Formula; System; Theory; Result
NH2* + O* → NH* + OH* on Al-terminated D0₂₃-ZrAl3(110); -; rev-vdW-DF2; "r(N···H) of the scissile bond in the transition structure 1.42 Å; d(H–O) at the transition state for the incipient bond 1.17 Å; magnitude of the TS imaginary frequency with the slab atoms held fixed 1006 1/cm; net QTAIM charge on the adsorbate in the transition state -2.54 e; change in forward activation energy on including zero-point energy -0.17 eV"
dehydrogenation of NH3* to NH2* by adsorbed N,N'-dimethylacetamidinate to form the adsorbed amidine on Co(0001); HMe-amd: N,N'-dimethylacetamidine, Me-amd: N,N'-dimethylacetamidinate; rev-vdW-DF2; "r(N···H) of the scissile bond in the transition structure 1.48 Å; d(N–H) at the transition state for the incipient bond 1.16 Å; magnitude of the TS imaginary frequency with the slab atoms held fixed 382 1/cm; net QTAIM charge on the adsorbate in the transition state -0.69 e; change in forward activation energy on including zero-point energy -0.13 eV"